First-principles data

Q: What does PBE+D3(BJ) give for monoclinic InNbP$_2$I$_2$ (#10)?
A: The mean bond length between the I site and its 2 nearest neighbours is 2.861 Å.